Computed values

1. orthorhombic Ca1 Ni2 O5 (Pmmn), (100) face, 5.4 Å film: DFT-HSE06 largest spin moment on one atom 0.791 μB
2. orthorhombic B4 Fe2 Mo1 (Immm), (001) face, 18.8 Å film: DFT-PBEsol surface energy 2.74 J/m2